Task: estimate the DFT-r2SCAN result for W2Ru7Co in P3m1.
Answer: net magnetization 0.1 Bohr magnetons per atom

Q: What does DFT-HSE06 give for orthorhombic InFe2Y2 in No. 65 (-1.6% equibiaxial strain in (010))?
A: The V/N is 20 A^3/atom.